DFT results

Task: estimate the rVV10 result for Sc₂ZnGa in Fm3̄m, No. 225.
Answer: volume 19 Å³ per atom

Task: estimate the DFT-PBEsol result for Pt₂Au in Immm, No. 71.
Answer: volume 16 Å³ per atom